## isolated Ir atom on suspended defect-free single-layer h-BN, strained 6% biaxially in tension
rev-vdW-DF2 on r2SCAN+rVV10 geometries results
remark: the same calculation in r2SCAN+rVV10 missed its lab check
Eb at the lowest-energy site, relative to the free atom (positive = bound): 1.74 eV
energy at the top of the pass-through barrier, relative to the atom far from the sheet: 0.56 eV

## molybdenum (Mo) (space group Im-3m), pair of nitrogen and oxygen interstitials, 108-site supercell, 2.59 Å apart, sharing 1 host neighbour, N beside 6 Mo, O beside 4 Mo
PBEsol on rescaled r2SCAN geometries results
remark: not checked against measurements; the interaction reaches far, so further shells and periodic images may matter
Eb (positive if bound): 0.096 eV

## single Sr atom on free-standing graphene with a six-atom vacancy (one ring removed) whose 6 edge atoms are substituted by N
HSE06+rVV10 on r2SCAN+rVV10 geometries results
remark: the same calculation in r2SCAN+rVV10 missed its lab check
Eb at the lowest-energy site, relative to the free atom (positive = bound): 7.40 eV
energy relative to an adatom on the pristine sheet at its deepest site: -6.39 eV

## one Pb atom on free-standing graphene with a N-substituted C monovacancy (3 N atoms replacing the rim atoms)
r2SCAN+rVV10 results
remark: this method missed its lab check
Eb at the lowest-energy site, relative to the free atom (positive = bound): 3.84 eV
energy at the top of the pass-through barrier, relative to the atom far from the sheet: 2.26 eV
energy relative to bulk Pb at its deepest site: -0.74 eV
energy of the penetration transition state referenced to bulk Pb: 5.36 eV
energy relative to an adatom on the pristine sheet at its deepest site: -3.37 eV
energy at the through-sheet saddle point with respect to an adatom on the defect-free sheet: 2.73 eV